DFT results

Calculations on the fluorine-molybdenum pair (F(i)–Mo(In)) in c-diindium trioxide (charge 0, spin 1, on the In site with 6 O at a mean 2.19 Å, about C1 symmetry, nucleus: In with 6 O at 2.13 to 2.23 Å, 3.4 Å from the atom with the most spin) with DD-PBE0 on HSE06 geometries yield a quadrupole coupling eQVzz/h of ¹¹⁵In of 115 MHz and a net spin on the atom (in its Voronoi cell) of 0.007 electrons.